DFT-PBEsol gives a PrMn2Ge2(100) slab (I4/mmm) (3.9 Å thick) (remark: doubtful) a magnetization M of 1.7 μB per atom.
HISS gives ZrNbNi2Ge4 (P4mm) a magnetization M of 0.2 μB per atom.
DFT (r2SCAN) predicts that a (11-20) film of PtPdNi2 (about 8 Å thick, with Co for the outermost Pd) has a magnetization M of 0.8 μB per atom.
DFT (r2SCAN) predicts that Fe3RhCo2 (P4/mmm) has a magnetization M of 2.3 μB per atom.
DFT (r2SCAN) predicts that KSmF4 (Pnma) has a magnetization M of 0.8 μB per atom.
DFT (r2SCAN) predicts that an YScMn2CSi2(010) slab (Cm) (5.5 Å thick) has a magnetization M of 0.8 μB per atom.
DFT-PBEsol gives a rock-salt uranium antimonide(001) slab (9.1 Å thick) a magnetization M of 1.3 μB per atom.
HISS gives a (100) slab of SrMnRhGe2 (about 8 Å thick, with titanium in place of the outermost manganese) a magnetization M of 0.5 μB per atom.
DFT (LDA) predicts that Rb2NbVO2I8 (P-1) has a magnetization M of 0.0 μB per atom.
DFT-PBEsol predicts that Ti3In2 (R-3m) has a magnetization M of 0.3 μB per atom.
hybrid DFT (HSE06) gives Mn2Zr3S8 (C2/m) a magnetization M of 0.8 μB per atom.
hybrid DFT (HSE06) predicts that La3Mn2Sb3O14 (R-3m) has a magnetization M of 0.5 μB per atom.
TASK predicts that LiUN2 (I41/amd) has a magnetization M of 0.2 μB per atom.
AM05 predicts that the (110) surface of Co8Si (I4/mmm) (20.8 Å film) has a magnetization M of 1.3 μB per atom.
DFT (r2SCAN) gives RuCo4Cu3 (Pmmm) a magnetization M of 1.2 μB per atom.
HISS gives a Co2AgCu(100) slab (I4/mmm) (8.9 Å thick) (remark: doubtful: the cells may be in different spin or electronic states, so their differences needn't come from the stated change) a magnetization M of 1.0 μB per atom.